When Cs$_2$TaNF$_4$ (P4mm) is calculated with r2SCAN+rVV10, the net magnetization is 0.00 μB/atom.
When TiNb$_2$Sn (P4$_2$/mmc) is calculated with DFT-PBE, the maximum on-site magnetic moment is 0.12 μ_B, the μ_0M_s is 0.04 T, the unsigned degree of spin polarisation at E$_F$ is 4 % and the ferromagnetic stabilization energy relative to the lowest competing magnetic order is 1 meV per magnetic atom.
We ran DFT-PBE on HoB$_2$ (holmium diboride) (P6/mmm) (remark: 4f levels left out) and found that its calculated band gap E$_g$ is 0.00 eV.
We ran DFT-HSE06 on CoAuSe$_2$Br$_4$ (P2$_1$) and found that its calculated band gap E$_g$ is 1.10 eV.
We ran r2SCAN+rVV10 on Al$_2$Hf$_5$S$_{12}$ (P-3m1) and found that its average volume per atom is 22.3 Å³/atom.
When GeNBr (Cm) is calculated with r2SCAN+rVV10, the calculated band gap E$_g$ is 2.46 eV.
We ran DFT-PBE on EuRh$_2$In (Cmcm) and found that its maximum on-site magnetic moment is 6.58 μ_B, its μ_0M_s is 0.93 T, its unsigned degree of spin polarisation at E$_F$ is 51 % and its ferromagnetic stabilization energy relative to the lowest competing magnetic order is 7 meV per magnetic atom.
We ran r2SCAN+rVV10 on LuZnPSe (P6$_3$mc) and found that its formation energy from the elements is -1.28 eV atom⁻¹.